Simulation summary

[r²SCAN] BeTe₂Zn [Pmn2₁], -1.2% uniaxial strain along [001]: longest distance from Be to its first shell of neighbours = 2.491 Å, mean transverse strain = 0.388 %
[HSE] BeCu2BrCl3 [Cm], -2.4% biaxial strain in the (010) plane: longest distance from Be to its first shell of neighbours = 2.194 Å, strain normal to the (010) plane = 2.302 %